Simulation summary

r²SCAN predicts that Sr2BeZn3P4 (02-21) in P-3m1, #164 has a specific surface energy of 0.5 J/m2.